Calculated properties

1. the reaction CH2NH2* → CH2NH* + H* on Mo(321): harmonic transition-state theory on rev-vdW-DF2 (remark: this method missed its lab check on barriers) log10 of the forward rate constant in s⁻¹ at 200 °C 4.4, log10 of the forward rate constant in s⁻¹ at 300 °C 5.8, log10 of the forward rate constant in s⁻¹ at 400 °C 6.8, base-10 logarithm of the per-site reverse rate constant in s⁻¹ at 300 °C and unit coverages -1.9
2. HCOOH(a) → COOH(a) + H(a) on the Ru(10-11) facet: harmonic transition-state theory on RPBE//rev-vdW-DF2 log10 of the forward rate constant in s⁻¹ at 200 °C 13.0, log10 of the forward rate constant in s⁻¹ at 300 °C 13.1, log10 of the forward rate constant in s⁻¹ at 400 °C 13.1, base-10 logarithm of the per-site reverse rate constant in s⁻¹ at 300 °C and unit coverages 4.1, log10 of the reaction probability per gas-surface collision at 300 °C -5.1